{"formula": "α-cristobalite SiO2(101) with 4.9 single silanols per nm²", "case": "band of the Si-O stretch of O bonded to Hf and Si (mixed with the Hf-O stretch of O bonded to Hf and Si; one mode per cell) at the reacting site before the step O-HfBr3* + NH3 → O-HfBr2(NH2)* + HBr (earlier: HfBr4 binds at O-H and loses Br as HBr), 1.6 nm² cell", "xc": "HSE06-D3(BJ)", "mean length of the stretching bonds [Å]": 1.618}